First-principles data

At the r²SCAN+rVV10 level, Rb3CaCe3Se8 (space group R-3m) shows a band centre from the Fermi level (filled shells, Se 4p) of -1.96 eV.
At the r2SCAN meta-GGA level, Cu1 Hf1 In1 Pt1 (space group F$\bar{4}$3m, no. 216) shows a volume of 17.0 Å³ per atom.
According to r²SCAN+rVV10, r-BN has an electron mass (in the ab plane) of 0.43 m_e and an electron mass (along c) of 0.78 m_e.
At the r2SCAN meta-GGA level, As1 Bi3 O7 (space group C222$_1$, no. 20) shows a distance to the next valence band of 0.00 eV.
According to r2SCAN meta-GGA, Fe1 N4 Pu2 Sr1 (space group Cmcm, no. 63) has a field gradient Vzz (Sr) of -3.14 ×10²¹ V/m², a field gradient's asymmetry (Sr) of 0.27, a quadrupole coupling size (Sr) of 23.1 MHz, a highest NQR line (Sr) of 3.84 MHz, a field gradient Vzz (Fe) of 9.27 ×10²¹ V/m² and a field gradient's asymmetry (Fe) of 0.75.
According to r²SCAN+rVV10, Bi1 Po1 Tl3 (space group P2$_1$/m, no. 11) has an absorption of a small sphere in water (400 to 700 nm) of 11 μm²/μm³ and an absorption of a small sphere in water (700 to 1350 nm) of 2.9 μm²/μm³.
According to HSE06 hybrid DFT, Ag1 O24 P6 Ti4 (space group P$\bar{1}$, no. 2) has a calculated band gap of 1.21 eV.
At the r²SCAN+U level, Co3 F6 O6 Sb4 (space group R3, no. 146) shows an electron density of states mass of 0.94 m_e, an effective density of conduction states at 300 K of 2.3e+19 per cm³, a distance to the next conduction band of its spin of 0.00 eV, a hole mass of 27 m_e, a hole density of states mass of 17 m_e and an effective density of valence states at 300 K of 1.8e+21 per cm³.